Simulation summary

With r²SCAN+rVV10, we obtain for Au_4 on bare Ge(100)-p(2×2) featuring buckled surface dimers, no passivation (lowest heaped or upright form) a shortest Au-Au internuclear distance in the cluster of 2.62 Å, a shortest bond length to surface Ge of 2.38 Å, a sum of the Bader charges of the cluster atoms of -0.82 e, a ms of the cluster (Hirshfeld, net) of 0.0 Bohr magnetons and an adhesion energy of the cluster to the support, without cluster relaxation energy (positive = attractive) of 7.23 eV.
Calculations on Au_3 cluster on the clean TaC(100) surface (lowest heaped or upright form) with r²SCAN+rVV10 yield a shortest Au-Au internuclear distance in the cluster of 2.60 Å, a shortest bond length to surface C of 2.19 Å, a sum of the Bader charges of the cluster atoms of -0.80 e, a ms of the cluster (Hirshfeld, net) of 0.0 Bohr magnetons and an adhesion energy of the cluster to the support, without cluster relaxation energy (positive = attractive) of 5.03 eV.
With r²SCAN+rVV10, we obtain for Au_3 cluster on the clean TiN(100) surface (lowest heaped or upright form) a shortest Au-Au internuclear distance in the cluster of 2.50 Å, a shortest bond length to surface N of 2.10 Å, a sum of the Bader charges of the cluster atoms of -0.80 e, a ms of the cluster (Hirshfeld, net) of 0.0 Bohr magnetons and an adhesion energy of the cluster to the support, without cluster relaxation energy (positive = attractive) of 4.25 eV.
With r²SCAN+rVV10, we obtain for Au_2 cluster on the clean TiC(100) surface (lowest heaped or upright form) a shortest Au-Au internuclear distance in the cluster of 2.49 Å, a shortest bond length to surface C of 2.06 Å, a sum of the Bader charges of the cluster atoms of -0.39 e, a ms of the cluster (Hirshfeld, net) of 0.0 Bohr magnetons and an adhesion energy of the cluster to the support, without cluster relaxation energy (positive = attractive) of 2.92 eV.
With GGA-PBEsol, we obtain for Au5 on θ-TaN(0001) terminated by a full NH layer in place of the next N (lowest flat-lying form) (remark: an idealized termination) a shortest Au-Au internuclear distance in the cluster of 2.57 Å, a shortest bond length to surface H of 2.36 Å, a sum of the Bader charges of the cluster atoms of -0.61 e, a ms of the cluster (Hirshfeld, net) of 0.0 Bohr magnetons and an adhesion energy of the cluster to the support, without cluster relaxation energy (positive = attractive) of 1.65 eV.
With r²SCAN+rVV10, we obtain for Au_3 cluster on the clean AlN(10-10) surface (lowest flat-lying form) a shortest Au-Au internuclear distance in the cluster of 2.58 Å, a shortest bond length to surface N of 2.13 Å, a sum of the Bader charges of the cluster atoms of -0.96 e, a ms of the cluster (Hirshfeld, net) of 0.6 Bohr magnetons and an adhesion energy of the cluster to the support, without cluster relaxation energy (positive = attractive) of 5.86 eV.
Calculations on Au_6 cluster adsorbed on Cu(111) (lowest flat-lying form) with r²SCAN+rVV10 yield a shortest Au-Au internuclear distance in the cluster of 2.79 Å, a shortest bond length to surface Cu of 2.51 Å, a sum of the Bader charges of the cluster atoms of -1.27 e, a ms of the cluster (Hirshfeld, net) of 0.0 Bohr magnetons and an adhesion energy of the cluster to the support, without cluster relaxation energy (positive = attractive) of 10.04 eV.
With r²SCAN+rVV10, we obtain for ZnO(10-10)-supported Au_3 (clean surface, wurtzite phase) (lowest flat-lying form) (remark: the flat form isn't level) a shortest Au-Au internuclear distance in the cluster of 2.55 Å, a shortest bond length to surface O of 2.13 Å, a sum of the Bader charges of the cluster atoms of -0.13 e, a ms of the cluster (Hirshfeld, net) of 0.6 Bohr magnetons and an adhesion energy of the cluster to the support, without cluster relaxation energy (positive = attractive) of 3.85 eV.
With r²SCAN+rVV10, we obtain for Au_5 on bare Si(100)-p(2×2) featuring buckled surface dimers, no passivation (lowest flat-lying form) a shortest Au-Au internuclear distance in the cluster of 2.70 Å, a shortest bond length to surface Si of 2.33 Å, a sum of the Bader charges of the cluster atoms of -2.13 e, a ms of the cluster (Hirshfeld, net) of 0.0 Bohr magnetons and an adhesion energy of the cluster to the support, without cluster relaxation energy (positive = attractive) of 11.50 eV.